Computed values

- Fe adatom on free-standing DV-graphene, TS for passing through the sheet: r2SCAN+rVV10 (remark: the spin state depends on the k-mesh) Hirshfeld moment of Fe 3.22 μB, net spin moment 4 μB
- amorphous SiO2 with 4.1 OH per nm², reaction O-[C4H12NSi]* + Ti(NMe2)4 → O-Ti(NMe2)3* + [C4H12NSi]NMe2 (Ti(NMe2)4 = tetrakis(dimethylamido)titanium) at a full inhibitor layer of bis(dimethylamino)dimethylsilane (bound by SiMe2(NMe2)2 + H* → SiC4H12N* + C2H7N; 2.1 per nm²), 1.45 nm² cell: rev-vdW-DF2//r2SCAN+rVV10 (remark: not checked against measurements; an unconfirmed saddle; one patch of a glass that a learned potential made; the slab has a lower form) transition-state energy (relative to the separated reactants) 1.67 eV, activation barrier (from the adsorbed state) 2.30 eV